DFT results

Compound  Symmetry  Method  Formation energy [eV/atom]
Li2CdIn  F-43m  MACE-MPA-0 (machine-learned potential)  -0.30